First-principles data

CdAl (P63/mmc) by r²SCAN+rVV10 → shear modulus 26 GPa, elastic modulus 69 GPa